Computed values

formula, case, method, remark, segregation energy from its most stable site in bulk Mo (negative if bound) (most stable site) [eV]
Al at the Σ9 (221)[1-10] symmetric tilt grain boundary in bcc Mo, 1.12 solute atoms per nm², RPBE, the same calculation in r2SCAN missed its lab check, -0.48